First-principles data

Formula & Space group & Case & Method & Result \\
\hline
orthorhombic KSc₂F₇ & Cmmm & Zr_Sc defect & hybrid DFT (HSE06) & (1+/0) level relative to the valence band maximum 7.33 eV; (1+/0) level's depth below the conduction band minimum 1.02 eV \\
monoclinic Y₃IrGa₃ & C2/m & (001) surface plane, top layer Ga, then Ir & DFT (r2SCAN) & work function 4.05 eV \\
CuMo3S4 & P-1 & (001) surface, ending in Cu over S & DFT (r2SCAN) & outward shift δz of outer Cu atoms with respect to mid-slab -0.85 Å \\
Ti2VAl3 & Cmmm & (010) surface, ending in TiAl over VAl & DFT (r2SCAN) & sphere-integrated magnetisation of the outermost titanium atoms 0.98 μB; sphere-integrated magnetisation of the outermost vanadium atoms 1.50 μB \\